rMGGAC run on MnPtSe2S2 in Cm, superlattice with a 1 + 1 repeat finished: net magnetization = 0.50 μB/atom